{"compound": "wurtzite GaN with In on 8.33% of the cation sites", "system": "(0001) film at +3% biaxial strain, one quasi-random Ga44In4N48 cell", "method": "r²SCAN+rVV10", "mean Bader charge of N [e]": -1.65}
{"compound": "wurtzite Al₀.₇₅Sc₀.₂₅N:O with 6.25% anion-site substitution and 2.08% of cation sites vacant for charge compensation", "system": "(0001) film, +2% epitaxial strain, one Al₃₅Sc₁₂N₄₅O₃ SQS supercell", "method": "r²SCAN+rVV10", "mean Bader charge of N [e]": -2.35}